Formula  Space group  System  Method  Remark  Result  observed
PtGeSb  P2_1/c, monoclinic  -  DFT (r2SCAN)  -  volume 21 Å³ per atom  -
MgCuF5  C2/c, monoclinic  -  DFT (r2SCAN)  -  net moment 0.0 μB per atom  -
ordered Hf0.5Zr0.5O2  P2_1/c, monoclinic  -  DFT (r2SCAN)  -  density 8.27 g/cm³; energy above competing phases 15 meV/atom; cohesive energy 7.66 eV/atom  -
BeCN2  Cmc21  -  hybrid DFT (HSE06)  -  volume 8 Å³ per atom  -
CsCl-type AlY  -  -  DFT (PBEsol)  -  resistivity at 300 K 20 μΩ cm  -
Zr3B4C  R-3m, rhombohedral  -  PBEsol, Reuss's bound at 300 K  -  Reuss bulk modulus at 300 K by PBEsol 236.8 GPa  -
Hg3Ta2F12  C2/m  -  hybrid DFT (HSE06)  -  net moment 0.0 μB per atom  -
ThPa3Co4Sn4  I-42m  -  DFT (r2SCAN)  -  density 10.43 g/cm³; energy above competing phases 11 meV/atom; cohesive energy 5.14 eV/atom; states at Fermi level 0.75 per eV per atom  -
MoTc3AlB4  Pmm2  -  hybrid DFT (HSE06)  -  calculated band gap 0.0 eV  -
barium tetrafluoroborate  C2/m, monoclinic  -  hybrid DFT (HSE06)  -  calculated least direct gap 10.77 eV  -
NbS2ICl  C2/m, monoclinic  -  derived from perturbation theory for the dielectric response (r2SCAN)  -  birefringence within the layers 0.258  -
ScNa3Br6  P2_1/c, monoclinic  -  DFT (r2SCAN)  -  density 3.52 g/cm³; energy above competing phases 15 meV/atom; cohesive energy 3.38 eV/atom  -
rock-salt germanium telluride  -  -  r2SCAN with independent particles and optB86b-vdW's gap  -  electronic permittivity by independent particles 77.08; spread of the onset of absorption between polarisations 0.00 eV  GeTe (R3m): electronic permittivity = 36 (295 K)
BiTeCl  P63mc  -  r2SCAN+rVV10  without LO-TO splitting  top optical phonon 196 cm⁻¹  -
GaB2P3O12  I-4, tetragonal  -  DFT (r2SCAN)  -  density 3.00 g/cm³; energy above competing phases 17 meV/atom; cohesive energy 5.71 eV/atom  -
LiLuCo2B8  Amm2  -  PBEsol, Reuss's bound at 300 K  -  Reuss bulk modulus at 300 K by PBEsol 201 GPa  -
SrAl2Si2  P-3m1  -  anisotropic Eliashberg theory in PBEsol  -  superconducting temperature by anisotropic Eliashberg theory 0.0 K  SrAl2Si2 (122 type): superconducting temperature = 4.6 K (synthesized at high pressure)
Ca2PBr  R-3m, rhombohedral  -  DFT (r2SCAN)  -  net moment 0.0 μB per atom  -
AlNaS2  Pna2_1, orthorhombic  -  r2SCAN+rVV10  -  density 2.13 g/cm³; energy above competing phases 14 meV/atom; cohesive energy 4.16 eV/atom  -
Ti5ON4  R-3m  -  r2SCAN with the coupling to phonons  -  Sommerfeld coefficient γ in r2SCAN 26.76 mJ/(mol K²)  -
niobium nitride  P-62m, hexagonal  -  DFT (r2SCAN)  -  resistivity at 300 K 14 μΩ cm  NbN (fcc, Fm-3m): resistivity = 78 μΩ cm
CaHf2Se4  P2/m  -  r2SCAN+rVV10  -  volume 24 Å³ per atom  -
W2AlLiN4  P-3m1, trigonal  -  DD-r2SCANH with spin-orbit coupling  -  excess of the least direct gap over the band gap by DD-r2SCANH 0.33 eV  -
In3Cd2Sc  P-3m1, trigonal  -  DFT (r2SCAN)  -  density 7.57 g/cm³; energy above competing phases 28 meV/atom; cohesive energy 2.47 eV/atom; states at Fermi level 0.34 per eV per atom  -
orthorhombic dicalcium stannide  -  -  DFT (r2SCAN)  -  volume 32 Å³ per atom  -
Hg3V2O8  P21/c  -  r2SCAN+rVV10  -  change of the mean refractive index with pressure 24.20 10⁻³ per GPa; largest stress-optic coefficient 27.6 per TPa; largest Brillouin figure n⁷p²/ρv 579.8 10⁻⁹ m² s/kg  -
gallium phosphate  C222_1, orthorhombic  -  at 0 K, r2SCAN  -  largest clamped Pockels coefficient r 1.01 pm/V; clamped n³r in the best direction 3.9 pm/V; largest clamped n³r over the permittivity along the field 0.88 pm/V  -
TaScC2  R-3m, rhombohedral  -  DFT (r2SCAN)  -  net moment 0.0 μB per atom  -
AlInAg2Te4  I-4, tetragonal  -  r2SCAN+rVV10  -  energy of formation -0.4 eV per atom  -
TcNa3O2N2  Fmm2, orthorhombic  -  an optimally tuned hybrid (PBE-based, with a spin-orbit correction)  -  calculated excess of the least direct gap over the band gap, by the optimally tuned hybrid 0.00 eV  -
gallium(III) sulfide  C222_1, orthorhombic  nonmagnetic calculation  r2SCAN+rVV10  -  density 3.71 g/cm³; cohesive energy 3.86 eV/atom  Ga2S3 (Cc): cohesive energy = 3.92 eV per atom (heats of formation); Ga2S3 (monoclinic, Cc): density = 3.7 g/cm³ (298 K)
BaPtBr4  I4/mcm  -  rev-vdW-DF2  -  volume 32 Å³ per atom  -